{"compound": "Au3AgCu4", "space_group": "I4/mmm", "method": "r2SCAN", "net magnetic moment [μB/atom]": 0.0}
{"compound": "BeGa2GeAs4", "space_group": "I-4", "method": "r²SCAN+rVV10", "net magnetic moment [μB/atom]": 0.0}
{"compound": "Nb11BiSr8Tl3RbO40", "space_group": "Pm", "method": "r²SCANh", "net magnetic moment [μB/atom]": 0.0}
{"compound": "MoCoSi", "space_group": "Ama2", "method": "r2SCAN", "net magnetic moment [μB/atom]": 0.0}